Simulation summary

When TaMg2Cu3O6 in C2/m is calculated with DFT-r2SCAN, the ΔHf is -2.1 eV/atom. We ran DFT-r2SCAN on Ta2NiAl3 in R-3m and found that its ΔHf is -0.5 eV/atom. When Sn4AlGaNa2 in P2_1 is calculated with DFT-r2SCAN, the density is 4.72 g/cm³, the energy relative to the most stable decomposition products is -2 meV atom⁻¹ and the energy of cohesion is 2.89 eV/atom. We ran DFT-r2SCAN on SnZnNa2Ge4 in Cc and found that its calculated Eg (direct) is 0.92 eV.